Simulation summary

## 4H-SiC in P63mc, Re on Si's site, 4H polytype, charge 0, spin 1/2, on the hexagonal site of Si, about Cs symmetry, nucleus: C with 3 Si at 1.86 to 1.87 Å and 1 Re at 2.01 Å, 2.01 Å from the atom with the most spin
r²SCAN on HSE06 geometries results
remark: a mean over unlike nuclei or directions; in a test radical the isotropic part was over 25% off the all-electron value
carbon-13 contact hyperfine coupling: -6.92 MHz
axial component b of the carbon-13 hyperfine tensor (A∥ = a + 2b): 2.90 MHz

## β-silicon nitride, C_Si–Hf_Si pair, charge -1, spin 1/2, about Cs symmetry, nucleus: C with 3 N at 1.38 to 1.46 Å, part of the defect and with the most spin
DD-PBE0 on HSE06 geometries results
carbon-13 contact hyperfine coupling: 140 MHz
axial component b of the carbon-13 hyperfine tensor (A∥ = a + 2b): 74.4 MHz
Voronoi atomic spin population ρ: 0.627 electrons